DFT results

At the r²SCAN+rVV10 level, TiP (titanium(III) phosphide) (P6$_3$/mmc, #194) shows a D$_{calc}$ of 4.26 g/cm^3, an E$_{hull}$ (compound itself excluded from the hull) of -170 meV/atom, a cohesive energy of 5.57 eV atom⁻¹ and a density of states at the Fermi energy of 0.38 per eV per atom. Experiment gives it a density of 4.08 g/cm³ (hexagonal, 298 K).

At the r2SCAN level, a (10$\bar{1}$0)-oriented surface of Co1 Er2 Ga3 (P6$_3$/mmc, #194) shows a WF of 3.0 eV.

According to r2SCAN, Ni1 Sb2 Zn1 (P$\bar{3}$m1, #164) has a D$_{calc}$ of 7.76 g/cm^3, an E$_{hull}$ (compound itself excluded from the hull) of 67 meV/atom, a cohesive energy of 2.93 eV atom⁻¹ and a density of states at the Fermi energy of 0.38 per eV per atom.

According to r²SCAN+U+rVV10, Na4Ni5O10 (P-1) (remark: the magnetic order is undecided) has a net magnetic moment μ of 0.0 μB per atom.